First-principles data

| Compound | Space group | Case | Method | Remark | Total-energy difference E − E_P63/mmc [meV/atom] |
|---|---|---|---|---|---|
| BN | Fmm2 | - | SevenNet-l3i5 (machine-learned potential) | doubtful: it includes the strain energy of another functional's geometry | 4.83 |
| NiSb | F-43m | - | LAK | doubtful: it includes the strain energy of another functional's geometry | 375.6 |
| rhombohedral graphite (C) | - | R-3m starting geometry (form 2) | r2SCAN+rVV10 | - | 0.21 |
| Mn₃Ge | Pm-3m | - | PET-OMat-S (machine-learned potential) | - | -39.07 |